Calculated properties

When ScAg2Al (No. 225) is calculated with GGA-PBE, the electronic DOS in a window of about ±0.2 eV centered on the Fermi energy is 0.388 states/eV per atom and the Fermi-surface average of vF is 6.089 10⁵ m/s.

We ran GGA-PBEsol on a (001) slab of orthorhombic PtSi (No. 62) (8.9 Å slab) and found that its electronic DOS in a window of about ±0.2 eV centered on the Fermi energy is 0.387 states/eV per atom.

When the (001) surface of RhSn (P213) (5.1 Å film) is calculated with r²SCAN, the electronic DOS in a window of about ±0.2 eV centered on the Fermi energy is 0.491 states/eV per atom.

When a (11-20) slab of WC-type MoP (9.6 Å slab) is calculated with MS2, the electronic DOS in a window of about ±0.2 eV centered on the Fermi energy is 0.841 states/eV per atom.

When an ultrathin sheet of HfSTe (No. 156) (layer count 1) is calculated with DFT-LDA, the electronic DOS in a window of about ±0.2 eV centered on the Fermi energy is 0.231 states/eV per atom.

We ran MS2 on the (100) surface of CaBGeP (P4/nmm) (10.0 Å film) (remark: doubtful) and found that its electronic DOS in a window of about ±0.2 eV centered on the Fermi energy is 0.223 states/eV per atom.

We ran GGA-PBE on InBAsBi (No. 160) and found that its electronic DOS in a window of about ±0.2 eV centered on the Fermi energy is 0.081 states/eV per atom.

When an ultrathin sheet of CdI2-type FeI2 (thickness of 2 layers) is calculated with DFT-LDA, the electronic DOS in a window of about ±0.2 eV centered on the Fermi energy is 1.409 states/eV per atom, the spin polarization near EF is -99.75 % and the maximum local spin moment is 3.415 μB.

When a (100) slab of HfPtGe2 (No. 31) (7.6 Å slab) is calculated with r2SCAN+rVV10+SOC, the electronic DOS in a window of about ±0.2 eV centered on the Fermi energy is 0.497 states/eV per atom.

We ran r²SCAN on a (11-20) slab of ZrVWC2 (No. 160) (7.7 Å slab) and found that its electronic DOS in a window of about ±0.2 eV centered on the Fermi energy is 0.568 states/eV per atom.

We ran GGA-PBEsol on the (010) surface of CoMnP2 (Pmn21) (5.1 Å film) (remark: doubtful) and found that its electronic DOS in a window of about ±0.2 eV centered on the Fermi energy is 1.585 states/eV per atom.

When a film with its surfaces parallel to the (100) planes of SrAl4 (thickness ~9 Å, Ba replacing the outermost Sr atoms) is calculated with PBE+D4 (remark: doubtful), the electronic DOS in a window of about ±0.2 eV centered on the Fermi energy is 0.444 states/eV per atom.

We ran GGA-PBE on a (010) slab of TaNbAsP (No. 44) (6.8 Å slab) and found that its electronic DOS in a window of about ±0.2 eV centered on the Fermi energy is 0.636 states/eV per atom.

We ran GGA-PBE on CaBeTiPb2 (No. 129) and found that its electronic DOS in a window of about ±0.2 eV centered on the Fermi energy is 0.535 states/eV per atom, its spin polarization near EF is -15.33 % and its maximum local spin moment is 0.857 μB.

When CaF2-type AuIn2 is calculated with GGA-PBE, the electronic DOS in a window of about ±0.2 eV centered on the Fermi energy is 0.352 states/eV per atom and the Fermi-surface average of vF is 11.55 10⁵ m/s.

We ran GGA-PBEsol on the (110) surface of NiSi2 (Fm-3m) (9.6 Å film) and found that its electronic DOS in a window of about ±0.2 eV centered on the Fermi energy is 0.339 states/eV per atom.

When a sheet of 2H-TaS2 (P63/mmc) (2 layers) is calculated with DFT-LDA, the electronic DOS in a window of about ±0.2 eV centered on the Fermi energy is 0.737 states/eV per atom.

We ran DFT-LDA on a (100) slab of SnGe (No. 25) (d_slab = 15.3 Å, hydrogen termination) and found that its electronic DOS in a window of about ±0.2 eV centered on the Fermi energy is 0.018 states/eV per atom.

When a (110) slab of LaIrP (No. 109) (7.3 Å slab) is calculated with r2SCAN+D3(BJ)-ATM, the electronic DOS in a window of about ±0.2 eV centered on the Fermi energy is 0.469 states/eV per atom.

When a (11-20) slab of NaFeO2 (No. 166) (7.1 Å slab) is calculated with r²SCAN, the electronic DOS in a window of about ±0.2 eV centered on the Fermi energy is 0.288 states/eV per atom, the spin polarization near EF is 92.59 % and the maximum local spin moment is 3.667 μB.

We ran GGA-PBE on Hf4C3N (No. 166) and found that its electronic DOS in a window of about ±0.2 eV centered on the Fermi energy is 0.149 states/eV per atom.

We ran GGA-PBE on In2PSb (R-3m) and found that its electronic DOS in a window of about ±0.2 eV centered on the Fermi energy is 0.488 states/eV per atom and its Fermi-surface average of vF is 7.866 10⁵ m/s.

When a film with its surfaces parallel to the (010) planes of TiSi (thickness ~13 Å, Ta replacing the outermost Ti atoms) is calculated with LDA (VWN), the electronic DOS in a window of about ±0.2 eV centered on the Fermi energy is 0.699 states/eV per atom.

When a (001) slab of TiGeSi (No. 15) (8.6 Å slab) is calculated with r²SCAN, the electronic DOS in a window of about ±0.2 eV centered on the Fermi energy is 0.745 states/eV per atom.

When a sheet of SbVN2Cl2 (R3m) (2 layers) is calculated with vdW-DF-C09, the electronic DOS in a window of about ±0.2 eV centered on the Fermi energy is 0.380 states/eV per atom, the spin polarization near EF is 16.44 % and the maximum local spin moment is 0.329 μB.

When cubic ZrC is calculated with rSCAN, the electronic DOS in a window of about ±0.2 eV centered on the Fermi energy is 0.134 states/eV per atom.

We ran GGA-PBE on a (110) slab of WGeSi (No. 107) (4.6 Å slab) and found that its electronic DOS in a window of about ±0.2 eV centered on the Fermi energy is 0.883 states/eV per atom.

We ran GGA-PBEsol on a film with its surfaces parallel to the (110) planes of TiO2 (thickness ~10 Å, Se replacing the outermost O atoms) (remark: doubtful) and found that its electronic DOS in a window of about ±0.2 eV centered on the Fermi energy is 0.277 states/eV per atom.

When a (100) slab of ZrTiSi2 (No. 31) (3.7 Å slab) is calculated with DFT-LDA, the electronic DOS in a window of about ±0.2 eV centered on the Fermi energy is 0.761 states/eV per atom.

When TaWMo2 (No. 225) is calculated with GGA-PBE, the electronic DOS in a window of about ±0.2 eV centered on the Fermi energy is 0.456 states/eV per atom and the Fermi-surface average of vF is 7.283 10⁵ m/s.

When Fe3Co2Pd (No. 65) is calculated with GGA-PBE, the electronic DOS in a window of about ±0.2 eV centered on the Fermi energy is 0.950 states/eV per atom, the spin polarization near EF is -72.12 % and the maximum local spin moment is 2.946 μB.

When the (11-20) surface of Ag2F (P-3m1) (4.3 Å film) is calculated with r²SCAN, the electronic DOS in a window of about ±0.2 eV centered on the Fermi energy is 0.226 states/eV per atom.